First-principles data

Task: estimate the the RPA on formation and cohesion (on r2SCAN's orbitals) result for tetragonal intermetallic MnFe2Co3 (P4/mmm).
Answer: atomisation energy per atom within the random phase approximation (RPA) 4.02 eV atom⁻¹